First-principles data

formula	symmetry	system	functional	remark	result
Sn3Se3S	P21/m	-	r2SCAN+rVV10	-	E$_{form}$ -0.46 eV atom⁻¹
Cs$_4$Au$_3$Ag	Pmm2	Pd dopant on an Ag site (Pd$_{Ag}$), substitution level 1/4	DFT (r2SCAN)	-	cell parameter a 5.000 Å; b lattice parameter 5.121 Å; unit cell dimension c 12.76 Å; ⟨d$_{NN}$⟩ (dopant site, 2-fold coordination) 2.672 Å; change in cell volume per atom -0.497 %
Ag5Al	Pmmn	neutral Ag vacancy (site 1 of 3), 24-atom cell, Al-rich	DFT (r2SCAN)	-	ΔE$_f$ 0.79 eV
alpha-ruthenium tetraphosphide	P2$_1$/c	Pb dopant on a P site (Pb$_{P}$) (next to 3 P and 1 Ru), substitution level 1/24	DFT (r2SCAN)	-	cell parameter a 4.749 Å; b lattice parameter 4.750 Å; unit cell dimension c 7.183 Å; ⟨d$_{NN}$⟩ (dopant site, 4-fold coordination) 2.535 Å; change in cell volume per atom 3.145 %
ordered Cd$_{0.6}$Hg$_{0.4}$Se$_{0.2}$Te$_{0.8}$	R3m	Cl dopant on a Te site (Cl$_{Te}$) (next to 1 Cd and 3 Hg), substitution level 1/16	DFT (r2SCAN)	-	substitutional energy -0.15 eV
Mn2Rh3Si	Cmmm	-	hybrid DFT (HSE06)	doubtful: it includes the strain energy of another functional's geometry	E$_{form}$ -0.84 eV atom⁻¹
3R-Lu$_2$CCl$_2$	-	isolated sheet, 1-layer slab	r2SCAN+D3(BJ)	-	hole effective mass m$_h$* harmonically averaged over directions 0.772 m₀
RbLiTeCl6	P312	(11-20) surface, 9.9 Å film	hybrid DFT (HSE06)	-	IP 7.30 eV
ordered RbLiZn$_{0.5}$Cd$_{0.5}$Se$_2$	C222	-	SCAN+rVV10	-	E$_{form}$ -1.21 eV atom⁻¹
Ti3VN4	Cmmm	neutral V-on-Ti antisite (site 1 of 2), 32-atom cell, from the pure elements	mBEEF	doubtful: it includes the strain energy of another functional's geometry	ΔE$_f$ 1.62 eV
(11-20)-oriented 3R-calcium digermanide surface	R-3m	3.9 Å slab	DFT (PBEsol)	-	surface energy per unit area 0.86 J m⁻²
(100)-oriented FeCoPtNi surface	I-4m2	5.5 Å slab	DFT (PBEsol)	-	E$_{vac}$ − E$_F$ 4.92 eV
Si4CGe3	P3m1	(11-20) surface, 3.7 Å film	DFT (PBEsol)	-	surface energy per unit area 0.62 J m⁻²
(110)-oriented Zr$_4$AgZn surface	P4/mmm	6.9 Å slab	r2SCAN+D3(BJ)-ATM	-	electronic density of states near the Fermi level (within about 0.2 eV) 1.212 states/eV per atom
Ba$_2$CuGa$_3$Al$_4$	C222	-	hybrid DFT (HSE06)	-	electronic density of states near the Fermi level (within about 0.4 eV) 0.290 states/eV per atom
ordered Ga$_{0.6}$Al$_{0.4}$P$_{0.4}$As$_{0.6}$	C2	Sn dopant on a Ga site (Sn$_{Ga}$) (next to 3 As and 1 P), substitution level 1/9	DFT (r2SCAN)	-	cell parameter a 12.53 Å; b lattice parameter 5.620 Å; unit cell dimension c 8.892 Å; ⟨d$_{NN}$⟩ (dopant site, 4-fold coordination) 2.624 Å; change in cell volume per atom 1.956 %